DFT results

Within RPBE on rescaled PBEsol geometries, atomic I_ads on the (0001) face of Ru (P63/mmc, #194) (unreconstructed, with the A step (close-packed, with a square microfacet), on the vicinal (01-19) surface with terraces 10.5 Å wide on average, between A and B steps in turn, one I per 8.1 Å of step, with I at the step, bonded to 2 Ru of the step's edge, 2 Ru of the step's foot and 1 Ru of the terrace) (remark: not checked against measurements) is found to have a ΔE vs. lowest-energy terrace site of -0.02 eV.
Atomic B_ads on the (110) face of Mo (Im-3m, #229) (unreconstructed, with the step along [1-11], on the vicinal (5 4 -1) surface with terraces 11.5 Å wide, one B per 8.1 Å of step, with B at the step, bonded to 2 Mo of the step's foot, 1 Mo of the terrace and 1 Mo of the step's edge) was studied in RPBE on rescaled PBEsol geometries (remark: not checked against measurements), where its ΔE vs. lowest-energy terrace site equals -0.39 eV.
Atomic B_ads on the (111) face of Cu (Fm-3m, #225) (unreconstructed, with the B step (close-packed, with a triangular microfacet), on the vicinal (332) surface with terraces 11.7 Å wide, one B per 7.6 Å of step, with B in the terrace's middle, in an hcp hollow, bonded to 3 Cu of the terrace) was studied in RPBE on rescaled PBEsol geometries (remark: not checked against measurements), where its ΔE vs. lowest-energy terrace site equals 0.05 eV.
Within GGA-PBEsol, adsorbed atomic H on the (111) surface of Ir (Fm-3m) (unreconstructed, with the B step (close-packed, with a triangular microfacet), on the vicinal (332) surface with terraces 12.5 Å wide, one H per 8.1 Å of step, with H in the terrace's middle, in an fcc hollow, bonded to 3 Ir of the terrace) (remark: not checked against measurements) is found to have a ΔE vs. lowest-energy terrace site of 0.00 eV.